Within r²SCAN, trigonal Sc2PtGa3 (P3m1) is found to have an atomic volume of 17.9 Å3/atom.